{"compound": "zircon-type YVO4", "system": "+4.5% shear strain between [001] and [100]", "method": "HISS+SOC", "lowest zone-center optical phonon frequency (negative if imaginary) [cm^-1]": 106.8}
{"compound": "MgTaRh2", "space_group": "P4/mmm, no. 123", "system": "on the lattice of MgWRh2", "method": "optB86b-vdW", "DOS within ~0.2 eV of EF [states/eV per atom]": 0.744, "average band velocity magnitude at EF [10⁵ m/s]": 5.315}
{"compound": "HfIr", "space_group": "P4/mmm, no. 123", "method": "HSEsol", "remark": "without LO-TO splitting", "highest Γ-point phonon frequency [cm^-1]": 141}
{"compound": "LiYSe2", "space_group": "I41/amd, no. 141", "method": "AM05", "average volume per atom [A^3/atom]": 22.6}